Computed values

HSE06 on r²SCAN geometries run on amorphous InGaZnO4 of low density (5.53 g/cm³), H on metal at an O vacancy holding two H (charge 0) (remark: such values missed their lab check, which had only other elements; a learned potential made the glass; some sites aren't minima in HSE06; some sites include a lasting rearrangement of the glass) finished: size of the quadrupole coupling C_Q of ²H (mean over the 3 sites where it's bonded to 1 In and 1 Ga) = 0.070 MHz, size of the quadrupole coupling C_Q of ²H (mean over the 4 sites where it's bonded to 1 In and 1 Zn) = 0.069 MHz